Formula, Space group, Method, Directionally averaged long-wavelength refractive index
TlSrSCl, R3m, DFT-PBEsol, 2.150